Calculated properties

| compound | symmetry | case | method | remark | result |
|---|---|---|---|---|---|
| V2CSi | Pmmn | at 3 GPa | r²SCAN | - | density of states N(E) averaged over approximately EF ± 0.2 eV 0.635 states/eV per atom |
| PdNiSi2 | P21 | under uniaxial strain of -2.25% in the [001] direction, other dimensions fixed | optB88-vdW | - | density of states N(E) averaged over approximately EF ± 0.2 eV 0.304 states/eV per atom |
| Pb2TiCrO6 | P4/mmm | - | PBEsol | - | density of states N(E) averaged over approximately EF ± 0.2 eV 0.312 states/eV per atom; spin polarisation near the Fermi level 99.99 %; largest atomic spin magnetic moment 1.879 μ_B |
| TiSnSe4 | - | ultrathin sheet, ε_biax = -1.5% in plane | PBEsol | - | density of states N(E) averaged over approximately EF ± 0.2 eV 0.199 states/eV per atom; E_strain 4.549 meV/atom; mean in-plane stress (σxx + σyy)/2 (negative in compression) -1.246 N/m |
| Sr2Hf2SiCl5 | Immm | +1% biaxial strain in the (010) plane, other dimensions held | PBEsol | doubtful | density of states N(E) averaged over approximately EF ± 0.2 eV 0.259 states/eV per atom |
| ZrTaCSi | R3m | - | LDA | - | density of states N(E) averaged over approximately EF ± 0.2 eV 0.643 states/eV per atom; ⟨vF⟩ 3.976 10⁵ m/s |
| Ni2RhCo | Fm-3m | - | LDA | - | density of states N(E) averaged over approximately EF ± 0.2 eV 1.832 states/eV per atom; ⟨vF⟩ 1.908 10⁵ m/s; spin polarisation near the Fermi level -40.93 %; largest atomic spin magnetic moment 1.711 μ_B |
| MnFe3Pt2Pd2 | Pmmm | - | PBE | - | density of states N(E) averaged over approximately EF ± 0.2 eV 1.077 states/eV per atom; spin polarisation near the Fermi level -41.72 %; largest atomic spin magnetic moment 3.194 μ_B |
| Pd3Ni3GeSi2 | P-6 | (0001) biaxial strain, ε = +2.4% | PBEsol | - | density of states N(E) averaged over approximately EF ± 0.2 eV 0.241 states/eV per atom; E_strain 7.032 meV/atom; average of the two in-plane principal stresses (tension taken as positive) 3.399 GPa |
| Na2Au2PbGe | Cm | (001) biaxial strain, ε = +4.5% | PBE | - | density of states N(E) averaged over approximately EF ± 0.2 eV 0.286 states/eV per atom; E_strain 15.43 meV/atom; average of the two in-plane principal stresses (tension taken as positive) 2.177 GPa |
| Co3Pt2Cu3 | P4mm | +5.4% shear strain between [001] and [110] | LAK | - | density of states N(E) averaged over approximately EF ± 0.2 eV 0.494 states/eV per atom; spin polarisation near the Fermi level -57.75 %; largest atomic spin magnetic moment 2.126 μ_B |
| MnP-type palladium monogermanide | - | - | optB88-vdW | - | density of states N(E) averaged over approximately EF ± 0.2 eV 0.291 states/eV per atom |